{"compound": "one Rh adatom on Rh(111) with substitutional Zn at x = 0.25 in the first atomic layer", "method": "DFT-PBEsol", "remark": "the added element's arrangement is assumed", "shortest distance to an Rh atom at the transition state of the lowest-barrier hop [angstrom]": 2.36, "zTS − z_top(clean) for the lowest-barrier hop [angstrom]": 1.68, "q_Bader at the saddle point of the easiest hop [e]": -0.09, "abs(ms) of the adatom from Hirshfeld partitioning, saddle point of the lowest-barrier hop [μ_B]": 0.00}